{"compound": "Nb at the bcc Mo Σ13 (431)[-111] symmetric tilt boundary", "system": "on the most open Mo site of the GB, 1 solute/1.01 nm²", "method": "r2SCAN meta-GGA", "remark": "this method missed its lab check", "segregation energy from substitutional solution in bulk molybdenum (negative when the solute is bound) [eV]": -0.30}